Compound, Space group, Case, Method, Remark, Result, experiment
Hf₂Ni₄Sb₄Zr, I4̄2m, "Ni-site Rh (Rh_Ni), 1 in 16", MS1, -, calculated largest eigenvalue gap in the neighborhood of the Fermi level 0.592 eV; calculated gap between the highest occupied and lowest unoccupied levels 0.000 eV, -
C₂Nb₃, R3̄c, -, hybrid DFT (HSE06), doubtful: it includes the strain energy of another functional's geometry, heat of formation -0.69 eV per atom, -
Y2Cu2O5, C2/m, "(100) surface, 17.2 Å film", r²SCAN+D3(BJ), -, density of states within about 0.2 eV of the Fermi energy 0.289 states/eV per atom, -
AgAuSn, F4̄3m, "neutral Au antisite on the Sn site (Au_Sn), 24-atom cell, from the pure elements", DFT (r2SCAN), -, formation energy 0.79 eV, -
NbPt₂, I4/mmm, -, DFT (r2SCAN), -, calculated band-gap energy 0.00 eV, -
Al₉MgSc₂, P4/mmm, "neutral Al antisite on the Sc site (Al_Sc), 48-atom cell, from the pure elements", hybrid DFT (HSE06), doubtful: it includes the strain energy of another functional's geometry, formation energy 2.43 eV, -
CaO₃Zr(101̄1) surface, R3̄, 9.2 Å film, hybrid DFT (HSE06), -, calculated band-gap energy 4.97 eV, -
AgGaS2, Pna21, -, hybrid DFT (HSE06), -, heat of formation -0.64 eV per atom, "AgGaS2 (I-42d): formation enthalpy -302.8 kJ/mol (298 K, EMF)"
MgSc₂Zn(110) surface, P4mm, 8.9 Å film, DFT (r2SCAN), -, surface formation energy 1.10 J m-2, -
Ni₂Se₄Zn, I4₁/amd, "Zn-site In (In_Zn), 1 in 4", DFT (r2SCAN), -, density of states within about 0.4 eV of the Fermi energy 0.626 states/eV per atom, -
GeMn₂Ta, P4/mmm, "Ta-site Hf (Hf_Ta), 1 in 8", DFT (r2SCAN), doubtful: it includes the strain energy of another functional's geometry, substitutional energy -0.23 eV, -
Hf₃N₇Ti₄, R3̄m, "Hf-site Pb (Pb_Hf) (site 2 of 2), 11.1% Pb", DFT (r2SCAN), -, lattice parameter along the a axis 3.128 angstrom; c lattice constant 53.10 angstrom; avg. dopant–NN distance (6 neighbors) 2.447 angstrom; lattice volume change on a per-atom basis 2.638 %, -